## gaseous SbHF, name: fluorohydridoantimony
binary-encounter-Bethe (BEB) theory on Hartree-Fock orbitals with an ωB97M-V threshold results
remark: not checked against measurements
peak electron-impact total ionization cross section (TICS): 5.52 Å²
E(σ_max) for electron-impact ionization: 68 eV

## gaseous CH2ClBr, name: bromochloromethane
binary-encounter-Bethe (BEB) theory on Hartree-Fock orbitals with an ωB97M-V threshold results
remark: not checked against measurements
peak electron-impact total ionization cross section (TICS): 9.74 Å²
E(σ_max) for electron-impact ionization: 68 eV

## gaseous BCl2(NH2), name: aminodichloroborane
binary-encounter-Bethe (BEB) theory on Hartree-Fock orbitals with an ωB97M-V threshold results
remark: not checked against measurements
peak electron-impact total ionization cross section (TICS): 10.1 Å²
E(σ_max) for electron-impact ionization: 74 eV

## gaseous RuH3, name: ruthenium trihydride
binary-encounter-Bethe (BEB) theory on Hartree-Fock orbitals with an ωB97M-V threshold results
remark: not checked against measurements; Hartree-Fock's electronic state may differ from DFT's
peak electron-impact total ionization cross section (TICS): 7.11 Å²
E(σ_max) for electron-impact ionization: 68 eV

## gaseous Si(OH)2(OMe), name: dihydroxo(methoxo)silicon
binary-encounter-Bethe (BEB) theory on Hartree-Fock orbitals with an ωB97M-V threshold results
remark: not checked against measurements
peak electron-impact total ionization cross section (TICS): 10.2 Å²
E(σ_max) for electron-impact ionization: 87 eV

## gaseous MgEt2, name: diethylmagnesium
binary-encounter-Bethe (BEB) theory on Hartree-Fock orbitals with an ωB97M-V threshold results
remark: not checked against measurements
peak electron-impact total ionization cross section (TICS): 15.0 Å²
E(σ_max) for electron-impact ionization: 66 eV

## gaseous GaCl(NMe2)2, name: chlorobis(dimethylamido)gallium
binary-encounter-Bethe (BEB) theory on Hartree-Fock orbitals with an ωB97M-V threshold results
remark: not checked against measurements
peak electron-impact total ionization cross section (TICS): 20.8 Å²
E(σ_max) for electron-impact ionization: 76 eV

## gaseous InH2I, name: dihydridoiodoindium
binary-encounter-Bethe (BEB) theory on Hartree-Fock orbitals with an ωB97M-V threshold results
remark: not checked against measurements
peak electron-impact total ionization cross section (TICS): 10.2 Å²
E(σ_max) for electron-impact ionization: 59 eV

## gaseous 4-MeOC6H4NH2, name: 4-methoxyaniline
binary-encounter-Bethe (BEB) theory on Hartree-Fock orbitals with an ωB97M-V threshold results
peak electron-impact total ionization cross section (TICS): 18.8 Å²

## gaseous SnH3(SMe), name: trihydrido(methanethiolato)tin
binary-encounter-Bethe (BEB) theory on Hartree-Fock orbitals with an ωB97M-V threshold results
remark: not checked against measurements
peak electron-impact total ionization cross section (TICS): 11.9 Å²
E(σ_max) for electron-impact ionization: 61 eV

## gaseous Ga(NHMe), name: (methylamido)gallium
binary-encounter-Bethe (BEB) theory on Hartree-Fock orbitals with an ωB97M-V threshold results
remark: not checked against measurements
peak electron-impact total ionization cross section (TICS): 8.65 Å²
E(σ_max) for electron-impact ionization: 71 eV

## gaseous SnCl(NH2)2, name: diamidochlorotin
binary-encounter-Bethe (BEB) theory on Hartree-Fock orbitals with an ωB97M-V threshold results
remark: not checked against measurements
peak electron-impact total ionization cross section (TICS): 11.9 Å²
E(σ_max) for electron-impact ionization: 70 eV

## gaseous SiMe2(NEtMe), name: (ethylmethylamido)dimethylsilicon
binary-encounter-Bethe (BEB) theory on Hartree-Fock orbitals with an ωB97M-V threshold results
remark: not checked against measurements
peak electron-impact total ionization cross section (TICS): 19.6 Å²
E(σ_max) for electron-impact ionization: 72 eV

## gaseous GaEt2, name: diethylgallium
binary-encounter-Bethe (BEB) theory on Hartree-Fock orbitals with an ωB97M-V threshold results
remark: not checked against measurements
peak electron-impact total ionization cross section (TICS): 14.8 Å²
E(σ_max) for electron-impact ionization: 71 eV

## gaseous Si(OH)2(OMe)2, name: dihydroxydimethoxysilane
binary-encounter-Bethe (BEB) theory on Hartree-Fock orbitals with an ωB97M-V threshold results
remark: not checked against measurements
peak electron-impact total ionization cross section (TICS): 13.9 Å²
E(σ_max) for electron-impact ionization: 90 eV

## gaseous Te(NH2), name: amidotellurium
binary-encounter-Bethe (BEB) theory on Hartree-Fock orbitals with an ωB97M-V threshold results
remark: not checked against measurements
peak electron-impact total ionization cross section (TICS): 7.99 Å²
E(σ_max) for electron-impact ionization: 58 eV

## gaseous GeOBr2, name: dibromooxogermanium
binary-encounter-Bethe (BEB) theory on Hartree-Fock orbitals with an ωB97M-V threshold results
remark: not checked against measurements
peak electron-impact total ionization cross section (TICS): 11.6 Å²
E(σ_max) for electron-impact ionization: 70 eV

## gaseous IrO2Cl2, name: dichlorodioxoiridium
binary-encounter-Bethe (BEB) theory on Hartree-Fock orbitals with an ωB97M-V threshold results
remark: not checked against measurements; its ionization threshold is unsure; Hartree-Fock's electronic state may differ from DFT's
peak electron-impact total ionization cross section (TICS): 12.2 Å²
E(σ_max) for electron-impact ionization: 85 eV

## gaseous RhH(PF3)4, name: hydridotetrakis(trifluorophosphine)rhodium
binary-encounter-Bethe (BEB) theory on Hartree-Fock orbitals with an ωB97M-V threshold results
remark: not checked against measurements; Hartree-Fock's electronic state may differ from DFT's
peak electron-impact total ionization cross section (TICS): 24.0 Å²
E(σ_max) for electron-impact ionization: 112 eV

## gaseous SnH2(PH3), name: dihydrido(phosphine)tin
binary-encounter-Bethe (BEB) theory on Hartree-Fock orbitals with an ωB97M-V threshold results
remark: not checked against measurements
peak electron-impact total ionization cross section (TICS): 10.5 Å²
E(σ_max) for electron-impact ionization: 52 eV

## gaseous Mo(SiMe3)F5, name: pentafluoro(trimethylsilyl)molybdenum
binary-encounter-Bethe (BEB) theory on Hartree-Fock orbitals with an ωB97M-V threshold results
remark: not checked against measurements; Hartree-Fock's electronic state may differ from DFT's
peak electron-impact total ionization cross section (TICS): 18.5 Å²
E(σ_max) for electron-impact ionization: 96 eV

## gaseous Te(vinyl), name: vinyltellurium
binary-encounter-Bethe (BEB) theory on Hartree-Fock orbitals with an ωB97M-V threshold results
remark: not checked against measurements
peak electron-impact total ionization cross section (TICS): 10.1 Å²
E(σ_max) for electron-impact ionization: 59 eV

## gaseous Ta(NtBu)(OH)3, name: (tert-butylimido)trihydroxotantalum
binary-encounter-Bethe (BEB) theory on Hartree-Fock orbitals with an ωB97M-V threshold results
remark: not checked against measurements; Hartree-Fock's electronic state may differ from DFT's
peak electron-impact total ionization cross section (TICS): 21.6 Å²
E(σ_max) for electron-impact ionization: 82 eV

## gaseous WO2H2, name: dihydridodioxotungsten
binary-encounter-Bethe (BEB) theory on Hartree-Fock orbitals with an ωB97M-V threshold results
remark: not checked against measurements; Hartree-Fock's electronic state may differ from DFT's
peak electron-impact total ionization cross section (TICS): 7.22 Å²
E(σ_max) for electron-impact ionization: 89 eV

## gaseous TiF4(NCMe), name: (acetonitrile)tetrafluorotitanium
binary-encounter-Bethe (BEB) theory on Hartree-Fock orbitals with an ωB97M-V threshold results
remark: not checked against measurements; Hartree-Fock's electronic state may differ from DFT's
peak electron-impact total ionization cross section (TICS): 11.7 Å²
E(σ_max) for electron-impact ionization: 108 eV

## gaseous AsOBr3, name: tribromooxoarsenic
binary-encounter-Bethe (BEB) theory on Hartree-Fock orbitals with an ωB97M-V threshold results
remark: not checked against measurements
peak electron-impact total ionization cross section (TICS): 15.1 Å²
E(σ_max) for electron-impact ionization: 70 eV

## gaseous CClBr3, name: tribromochloromethane
binary-encounter-Bethe (BEB) theory on Hartree-Fock orbitals with an ωB97M-V threshold results
remark: not checked against measurements
peak electron-impact total ionization cross section (TICS): 15.9 Å²
E(σ_max) for electron-impact ionization: 66 eV

## gaseous InMe(tBu), name: (tert-butyl)(methyl)indium
binary-encounter-Bethe (BEB) theory on Hartree-Fock orbitals with an ωB97M-V threshold results
remark: not checked against measurements
peak electron-impact total ionization cross section (TICS): 18.4 Å²
E(σ_max) for electron-impact ionization: 72 eV

## gaseous ReO3Br, name: bromotrioxorhenium
binary-encounter-Bethe (BEB) theory on Hartree-Fock orbitals with an ωB97M-V threshold results
remark: not checked against measurements; Hartree-Fock's electronic state may differ from DFT's
peak electron-impact total ionization cross section (TICS): 10.4 Å²
E(σ_max) for electron-impact ionization: 90 eV

## gaseous ReI5, name: rhenium pentaiodide
binary-encounter-Bethe (BEB) theory on Hartree-Fock orbitals with an ωB97M-V threshold results
remark: not checked against measurements; its ionization threshold is unsure; Hartree-Fock's electronic state may differ from DFT's
peak electron-impact total ionization cross section (TICS): 29.8 Å²
E(σ_max) for electron-impact ionization: 56 eV

## gaseous Al(O2CH), name: (formato)aluminium
binary-encounter-Bethe (BEB) theory on Hartree-Fock orbitals with an ωB97M-V threshold results
remark: not checked against measurements
peak electron-impact total ionization cross section (TICS): 7.31 Å²
E(σ_max) for electron-impact ionization: 76 eV

## gaseous Zr(OEt)3, name: triethoxozirconium
binary-encounter-Bethe (BEB) theory on Hartree-Fock orbitals with an ωB97M-V threshold results
remark: not checked against measurements; Hartree-Fock's electronic state may differ from DFT's
peak electron-impact total ionization cross section (TICS): 25.0 Å²
E(σ_max) for electron-impact ionization: 80 eV